Simulation summary

At the r2SCAN level, NaLi2F3 in Immm (remark: without LO-TO splitting) shows a maximum zone-center phonon frequency (no LO-TO splitting) of 529 1/cm. According to MACE-MPA-0 (machine-learned potential), PdAuNiSn2 in P3m1 (+0.5% biaxial strain in the (10-10) plane) (remark: without LO-TO splitting) has a maximum zone-center phonon frequency (no LO-TO splitting) of 193 1/cm. At the PET-MAD-S 1.6 (machine-learned potential) level, Lu2AlGaN4 in C2/m (remark: without LO-TO splitting) shows a maximum zone-center phonon frequency (no LO-TO splitting) of 673 1/cm. According to HSE06, omega-Nb (-1.5% uniaxial strain along [1-100]) (remark: without LO-TO splitting) has a maximum zone-center phonon frequency (no LO-TO splitting) of 208 1/cm. According to LDA, beta-ZrSi in Cmcm (remark: without LO-TO splitting) has a maximum zone-center phonon frequency (no LO-TO splitting) of 410 1/cm. At the r2SCAN level, the hafnium titanium zirconium nitride HfTi<sub>3</sub>Zr<sub>4</sub>N<sub>2</sub> in Fmmm (remark: without LO-TO splitting) shows a maximum zone-center phonon frequency (no LO-TO splitting) of 527 1/cm. At the r2SCAN level, the Nb-Ir compound NbIr in P4/mmm (-1% uniaxial strain along [100]) (remark: without LO-TO splitting) shows a maximum zone-center phonon frequency (no LO-TO splitting) of 207 1/cm. According to PET-MAD-S 1.6 (machine-learned potential), NiAs-type SnCu (+1% biaxial strain in the (0001) plane) (remark: without LO-TO splitting) has a maximum zone-center phonon frequency (no LO-TO splitting) of 230 1/cm. At the PET-OMAD-S (machine-learned potential) level, the rubidium lutetium oxide RbLuO<sub>2</sub> in P6<sub>3</sub>/mmc (remark: without LO-TO splitting) shows a maximum zone-center phonon frequency (no LO-TO splitting) of 470 1/cm. According to r2SCAN, Al3PSb2 in P3m1 (remark: without LO-TO splitting) has a maximum zone-center phonon frequency (no LO-TO splitting) of 420 1/cm. According to PBEsol, GeSi<sub>5</sub>N<sub>8</sub> in F-43m (-0.8% uniaxial strain along [111]) (remark: without LO-TO splitting) has a maximum zone-center phonon frequency (no LO-TO splitting) of 969 1/cm. At the PBEsol level, rhombohedral CaHgI2 in R-3m, rhombohedral (remark: without LO-TO splitting) shows a maximum zone-center phonon frequency (no LO-TO splitting) of 214 1/cm.